Calculations on Sn4PdCs4 (P42/n, #86) with r²SCAN yield a volume of 44.1 Å³ per atom. With r²SCAN+U, we obtain for FeZnCsF6 (Imma, #74) a maximum magnetic moment on an individual atom of 4.07 Bohr magnetons, a saturation magnetic polarisation Js of 0.00 T and an energy change from FM to the most stable non-FM ordering of -35.2 meV per magnetic atom.